DFT results

Q: What does r2SCAN give for BaIr2In9 (space group P6/mmm)?
A: The resistivity times mean free path along worst axis is 49.3 ×10⁻¹⁶ Ω m².

Q: What does HSE06 give for α-cesium perrhenate (space group I41/amd)?
A: The calculated band gap is 5.89 eV.

Task: estimate the r2SCAN result for ordered Zr0.5Ti1.5Se3 (space group R-3).
Answer: states at the Fermi level per eV per atom of its element (Zr 4d) 0.44, states at the Fermi level per eV per atom of its element (Ti 3d) 1.08 and states at the Fermi level per eV per atom of its element (Se 4p) 0.073

Task: estimate the r2SCAN result for ScNi4Ga2Al (space group R-3m).
Answer: mean Bader charge (Sc) 1.51 e, mean Bader charge (Ni) -0.86 e, mean Bader charge (Ga) 0.04 e and mean Bader charge (Al) 1.83 e